DFT results

Formula, Symmetry, Case, Method, Remark, Result
Pt3S2Se4, P-3m1, "neutral H interstitial, 36-atom cell", PBE+D3(BJ), -, density of states within about 0.4 eV of the Fermi level 0.246 states/eV per atom
SrCaAl2O6, P4/mmm, "neutral O vacancy (site 1 of 2), 30-atom cell", GGA-PBE, doubtful, density of states within about 0.4 eV of the Fermi level 0.481 states/eV per atom
triclinic W2MoGeSi5, P1, "substitutional Al impurity at the Ge site (Al_Ge), 1 in 4", GGA-PBE, -, density of states within about 0.4 eV of the Fermi level 0.164 states/eV per atom
TaWMo2Ge4Si4, Imm2, -, PW91, -, density of states within about 0.4 eV of the Fermi level 0.296 states/eV per atom
rhombohedral InCu3O2, R-3m, "neutral In vacancy (V_In), 24-atom cell", GGA-PBEsol, -, density of states within about 0.4 eV of the Fermi level 0.167 states/eV per atom
tetragonal HfCrFe2, P4/mmm, -, GGA-PBEsol, -, density of states within about 0.4 eV of the Fermi level 1.231 states/eV per atom
trigonal NbMoS3Se, P3m1, "substitutional Br impurity at the S site (Br_S) (site 1 of 3), 1 in 12", r²SCAN, "doubtful: the cells may differ in a second way, such as a distortion that only some of them made, so their differences needn't come from the stated change", density of states within about 0.4 eV of the Fermi level 0.441 states/eV per atom
tetragonal ordered Ba0.5Sr0.5Si2, I-4m2, "neutral Si vacancy (V_Si) (site 1 of 2), 30-atom cell", GGA-PBEsol, -, density of states within about 0.4 eV of the Fermi level 0.349 states/eV per atom
hexagonal ordered W0.5Mo0.5N, P6_3/mmc, -, GGA-PBE, -, density of states within about 0.4 eV of the Fermi level 0.363 states/eV per atom
cubic Tl3Ag, Fm-3m, -, GGA-PBEsol, doubtful, density of states within about 0.4 eV of the Fermi level 0.426 states/eV per atom
hexagonal Au2CdInSn, P-6m2, "substitutional Ag impurity at the In site (Ag_In) (site 2 of 2), 16.7% Ag", GGA-PBEsol, -, density of states within about 0.4 eV of the Fermi level 0.357 states/eV per atom
NbMoS2Se2, P3m1, "I substituting for S (next to 3 Mo), under -0.8% of biaxial strain in the (0001) plane, 1 in 8", PBE+D3(BJ), -, density of states within about 0.4 eV of the Fermi level 0.354 states/eV per atom
Hf2Ti3NbN6, C2/m, -, LAK, -, density of states within about 0.4 eV of the Fermi level 0.402 states/eV per atom
tetragonal ordered InSb0.25As0.75, I-42m, -, RPBE+D3, -, density of states within about 0.4 eV of the Fermi level 0.421 states/eV per atom
ZrMoSe2Te2, P3m1, "Sb substituting for Se (next to 3 Zr), 25% Sb", MS2, -, density of states within about 0.4 eV of the Fermi level 0.436 states/eV per atom
Mg6Zn2BN, P4/mmm, -, GGA-PBEsol, -, density of states within about 0.4 eV of the Fermi level 0.381 states/eV per atom
tetragonal WReO6, P4/mmm, "substitutional Ta impurity at the W site (Ta_W), 1 in 4", BLYP, doubtful, density of states within about 0.4 eV of the Fermi level 0.159 states/eV per atom
SrCa3, Pm-3m, -, LDA, -, density of states within about 0.4 eV of the Fermi level 1.124 states/eV per atom; shear modulus (Hill average) 7.81 GPa; Young's modulus (Hill average) 21.01 GPa; energy of mixing from Sr and Ca in the Fm-3m structure 8.571 meV/atom; Poisson's ratio (Hill average) 0.344; longitudinal speed of sound in a polycrystal 3.894 km/s
monoclinic ordered Hf0.4Zr0.2Ti0.4N, C2/m, "neutral N vacancy (V_N) (next to 2 Hf, 2 Ti and 2 Zr), 30-atom cell", r²SCAN, -, density of states within about 0.4 eV of the Fermi level 0.400 states/eV per atom
trigonal SnSi2Ge3, P3m1, -, rSCAN, -, density of states within about 0.4 eV of the Fermi level 0.034 states/eV per atom
orthorhombic La3Pt3In2Ga, Amm2, -, LDA, -, density of states within about 0.4 eV of the Fermi level 0.650 states/eV per atom
WTe2, -, "substitutional Nb impurity at the W site (Nb_W) in a sheet, 25% Nb", r2SCAN+rVV10, -, density of states within about 0.4 eV of the Fermi level 0.256 states/eV per atom
tetragonal LaBC, I4mm, "substitutional Ca impurity at the La site (Ca_La), 1 in 8", r²SCAN, -, density of states within about 0.4 eV of the Fermi level 0.377 states/eV per atom
orthorhombic FePd2Pt, Fmmm, -, r²SCAN, -, density of states within about 0.4 eV of the Fermi level 0.709 states/eV per atom; spin polarisation near the Fermi level -33.96 %; largest spin moment on one atom 3.476 μB